Calculations on the reactant complex of the gas-phase reaction Hf(N(CH3)2)3Cp + Si(NH2)4 → Hf(NHSi(NH2)3)(N(CH3)2)3 + CpH (singlet; second reactant: a molecular model of an amino group; surface modeled: silicon nitride) with PBE0-D3(BJ)//ωB97X-D3(BJ) (remark: not checked against measurements) yield an enthalpy at 298 K relative to the separated reactants of -27.1 kJ/mol.
Calculations on the reaction [C5H7O2]* + Ru(EtCp)2 → EtCp* + [C5H7O2]Ru(EtCp) (Ru(EtCp)2 = bis(ethylcyclopentadienyl)ruthenium) at a full inhibitor layer of acetylacetone (enol) (bound by Hacac + NH2* → C5H7O2* + NH3; 3.4 per nm²) on amorphous Si₃N₄ with 4.3 NH₂ and 4.3 NH per 100 Å² of surface (1.16 nm² cell, gas at 10 Pa) with transition-state theory on HSE06-D3(BJ)//r²SCAN+rVV10 (remark: not checked against measurements; from a constrained structure, not a true saddle; its edge-sharing tetrahedra may be unusually reactive; one patch of a glass that a learned potential made; the final products' energy is unknown; the slab has a lower form; with estimated vibrations) yield a log10 of the net rate per site in s⁻¹, ignoring competing reactions (150 °C) of -91.2, a log10 of the net rate per site in s⁻¹, ignoring competing reactions (250 °C) of -74.0 and a log10 of the net rate per site in s⁻¹, ignoring competing reactions (350 °C) of -62.4.
With HSE06 on r²SCAN geometries, we obtain for an O atom (bonded to 2 Ga and 1 Zn; 2.63 Å from the defect) at an O vacancy holding two H (charge 0; as two H on metals; the missing O was bonded to 2 Ga and 1 Zn; nearest metals Ga at 1.7 Å, Ga at 1.9 Å, Zn at 2.0 Å, Zn at 3.8 Å and In at 3.9 Å) in amorphous form of InGaZnO₄ (remark: such values missed their lab check; a learned potential made the glass) a quadrupole coupling C_Q of ¹⁷O of 3.52 MHz.
With r²SCAN-D4/SMD//B3LYP-D4, we obtain for the aqueous cleavage of the Si-N bond of Si(NH2)2-NH in the ring Si(NH2)2NH(SiH2NH)2 (a cluster model of silicon nitride) by water (3 further explicit waters, in pure water, associative path) (remark: this method missed its lab check) a Gibbs energy of the reactant complex relative to the separated reactants (25 °C) of 6.7 kJ/mol, a Gibbs energy of the first transition state relative to the separated reactants (Si-O forms, 25 °C) of 67.1 kJ/mol, a Gibbs energy of the first intermediate relative to the separated reactants (adduct, 25 °C) of -5.1 kJ/mol, a Gibbs energy of the second transition state relative to the separated reactants (H transfer, 25 °C) of 18.7 kJ/mol, a Gibbs energy of the second intermediate relative to the separated reactants (adduct, 25 °C) of 21.0 kJ/mol and a Gibbs energy of the product complex relative to the separated reactants (25 °C) of -53.4 kJ/mol.
With rev-vdW-DF2, we obtain for the reaction HCOOH* → HCO* + OH* on Ir(111) (remark: not checked against measurements) a reaction energy (each species adsorbed separately) of 0.11 eV.
With r²SCAN, we obtain for a free-standing 0.57 nm diameter [010] nanowire of TiSi2 (Fddd) (with a the shortest axis and c the longest, 15 atoms per repeat, as Ti5Si10, 300 K, current along the wire) (remark: not checked against measurements; partly reconstructed from the ideal cut; gapped, so only thermal carriers conduct and the value is very unsure) a ballistic conductance of 0.0117 G₀, a ballistic conductance per cross-sectional area of 0.0036 ×10¹⁵ S/m², a ratio to the bulk's ballistic conductance per area of 0.0060 and a ratio to the bulk's conductivity (at the same constant relaxation time) of 0.0014.
With LAK with a full core hole on r²SCAN geometries, we obtain for an O atom (neighbours Zn at 2.06 Å (which has 4 O), In at 2.09 Å (4 O), In at 2.12 Å (5 O); 2.04 Å from the defect) at an O vacancy (charge +2; the missing O was bonded to 4 In; nearest metals In at 1.8 Å, In at 2.2 Å, In at 2.2 Å, In at 2.8 Å and In at 3.6 Å) in amorphous mixed oxide of indium, gallium and zinc in the atomic proportions 5:1:6 (remark: such values missed their lab check; a learned potential made the glass; includes a lasting rearrangement of the glass) a shift of the onset of the O K-edge absorption (relative to the same atom without the defect) of -1.02 eV and a shift of the centroid of the O K-edge absorption (relative to the same atom without the defect) of -0.39 eV.
Calculations on an O atom (bonded to 2 In and 1 Ga; to 2 In and 2 Ga without the defect; 2.52 Å from the defect) at interstitial H (charge -1; as a hydroxyl; nearest metals Ga at 2.3 Å, In at 2.6 Å, Ga at 2.7 Å, In at 3.0 Å and Ga at 3.5 Å) in amorphous In-Ga oxide (In:Ga = 2:1) with HSE06 on r²SCAN geometries (remark: such values missed their lab check; a learned potential made the glass; it may ionize in a larger cell; metals trap two of the electrons, and in HSE06 such forms are almost never as stable as charge +1; includes a lasting rearrangement of the glass) yield a quadrupole coupling C_Q of ¹⁷O of 5.29 MHz.
With ωB97M-V//ωB97X-D3(BJ), we obtain for F⁺ formation from BeF⁺ by Be loss in the gas phase (remark: not checked against measurements) a dissociation energy at 0 K of 14.19 eV.
With LAK ΔSCF on r²SCAN geometries, we obtain for an O atom (of a hydroxyl; neighbours In at 2.23 Å (which has 6 O), In at 2.35 Å (6 O), In at 2.41 Å (6 O); H at 0.971 Å; 0.97 Å from the defect) at interstitial H (charge +1; as a hydroxyl; nearest metals In at 2.5 Å, In at 2.6 Å, In at 2.6 Å, In at 2.9 Å and In at 3.1 Å) in amorphous mixed oxide of indium, gallium and zinc in the atomic proportions 10:1:1 (remark: a learned potential made the glass; without the cell's charged background, about 0.2 eV higher per unit of positive charge) a core-level O 1s binding-energy shift (relative to its element's mean in the defect-free film) of 1.63 eV.
With r²SCAN on HSE06 geometries, we obtain for antisite N on the Al sublattice in w-AlN (charge +1, spin 1/2, about Cs symmetry, nucleus: Al with 4 N at 1.85 to 1.98 Å, 2.8 Å from the atom with the most spin, mean of 2 alike) a quadrupole coupling eQVzz/h of ²⁷Al of 8.18 MHz and a net spin on the atom (in its Voronoi cell) of 0.018 electrons.
Calculations on an isolated neutral As–Hf atom pair (lowest electronic state found, positive if the Hf end is positive) with scalar-relativistic r²SCAN yield a dipole moment (0.35 Å apart) of -1.25 D, a dipole moment (0.4 Å apart) of -0.28 D, a dipole moment (0.45 Å apart) of 0.49 D, a dipole moment (0.5 Å apart) of 1.45 D, a dipole moment (0.6 Å apart) of 4.72 D and a dipole moment (0.7 Å apart) of 4.16 D.
Calculations on gaseous SiH(OEt) (name: ethoxohydridosilicon) with PBE0-D3(BJ)//ωB97X-D3(BJ) (remark: not checked against measurements) yield a vertical ionization energy of 8.73 eV, an adiabatic ionization energy of 8.15 eV, a vertical electron affinity of 0.31 eV, an adiabatic electron affinity of 0.50 eV and an anion vertical detachment energy of 0.61 eV.
Calculations on a Cd atom occupying a Si lattice site in zinc-blende SiGe (an ordered alloy, net spin 1 μB at charge -1 and 0 μB at charge -2) with r²SCAN (remark: less sure for a partly filled level; such energies were too low in their lab check) yield a vertical emission energy if radiative (electron capture at charge -1) of 0.30 eV, a vertical photoionization energy (electron release from charge -2) of 0.39 eV, a vertical emission energy if radiative (hole capture at charge -2) of 0.38 eV and a vertical photoionization energy (hole release from charge -1) of 0.47 eV.
Calculations on H migration by the interstitial mechanism in VN (P-6m2) (at the highest saddle for diffusion along [001], H next to 1 N) with r²SCAN (remark: rough, from a coarse k-mesh) yield a relaxation volume of 2.4 Å³.
With HSE, we obtain for interstitial H in amorphous Ga-Zn oxide (Ga:Zn = 2:1) (168-atom sample no. 6) (remark: a learned potential made the glass; not checked against measurements; the RPA puts such levels lower in energy) a transition level below conduction band (+1/-1, between each charge's most stable site, counting only the hydride at -1) of -0.34 eV and a transition level below conduction band (+1/-1, between each charge's most stable site) of -0.15 eV.
Calculations on Zr substituting for Hf at the 180° domain wall on (010) in ferroelectric orthorhombic (Pca2_1) Hf₀.₅Zr₀.₅O₂ (with the tetragonal pattern reversed and the polar layers in register, which is locally Pbca, cations ordered in planes that alternate along c, at +1% biaxial strain across the polar axis, charge 0, defect at (0, 0, 0) of the non-polar parent's cell, one defect per 53 Å² of wall) with HSE06 on r²SCAN+rVV10 geometries (remark: not checked against measurements) yield a binding energy to the wall (positive if they attract) of 0.001 eV and a size of its energy difference between the two domains of 0.001 eV.
With r²SCAN, we obtain for an O atom (bonded to 1 Ga and 2 Zn; 3.18 Å from the defect) at an O vacancy holding one H (charge -1; as H on metal; the missing O was bonded to 1 Ga and 3 Zn; nearest metals Zn at 1.4 Å, Zn at 1.9 Å, Zn at 2.0 Å, Ga at 2.3 Å and Zn at 3.3 Å) in Ga-Zn-O in the amorphous phase (Ga:Zn at. ratio 1:5) (remark: not checked against measurements; a learned potential made the glass; it may ionize in a larger cell; metals trap two of the electrons, and in HSE06 such forms are almost never as stable as charge +1; without the cell's charged background, about 0.2 eV higher per unit of positive charge; with the core hole its sign may differ) an initial-state O 1s binding-energy shift (relative to its element's mean in the defect-free film) of -0.34 eV and an initial-state O 1s binding-energy shift (relative to the same atom without the defect) of 0.15 eV.
Calculations on the gas-phase ion-pair formation e⁻ + SnEt2Cl → SnEt2⁺ + Cl⁻ + e⁻ with r²SCAN-D4//ωB97X-D3(BJ) (remark: not checked against measurements) yield a thermochemical threshold energy at 0 K of 6.92 eV.
Calculations on wurtzite AlN with B on 8.33% of the cation sites and Lu on 8.33% of the cation sites (stress-free, one quasi-random Al40B4Lu4N48 cell) with r²SCAN (remark: not checked against measurements) yield a lattice constant a of 3.124 Å and a lattice constant c of 4.953 Å.
With r²SCAN+rVV10, we obtain for Zn-Si co-doped wurtzite GaN with 12.5% Zn and 12.5% Si on the cation sites (stress-free, one quasi-random Ga36Zn6Si6N48 cell, uniform polarization reversal through the layered hexagonal structure) a volume per cation site (at the transition state) of 21.67 Å³, a c/a ratio (at the transition state) of 1.411 and a calculated band gap (at the transition state) of 1.44 eV.
With PBE0-D3(BJ)//ωB97X-D3(BJ), we obtain for dissociative electron capture by SiH(NCO) in the gas phase giving SiH + NCO⁻ (remark: not checked against measurements) a thermochemical threshold energy at 0 K of 1.25 eV.
With PW6B95-D3(BJ)//ωB97X-D3(BJ), we obtain for the reactant complex of the gas-phase oxidative addition RhCp + CH3CH2I → Rh(C2H5)CpI (triplet) (remark: not checked against measurements) an enthalpy at 298 K relative to the separated reactants of -92.4 kJ/mol.
With transition-state theory on optB88-vdW//r²SCAN+rVV10, we obtain for the reaction O-[C4H12NSi]* + Hf(NMe2)4 → O-Hf(NMe2)3* + [C4H12NSi]NMe2 (Hf(NMe2)4 = tetrakis(dimethylamido)hafnium) at a full inhibitor layer of bis(dimethylamino)dimethylsilane (bound by SiMe2(NMe2)2 + H* → SiC4H12N* + C2H7N; 1.4 per nm²), less one molecule per cell, on Cu2O(100) with 5.6 bridging OH per nm² (a model of copper's native oxide) (1.43 nm² cell, gas at 10 Pa) (remark: not checked against measurements; with estimated vibrations) a log10 of the rate constant of the reaction from the adsorbed state in s⁻¹ (250 °C) of -5.7.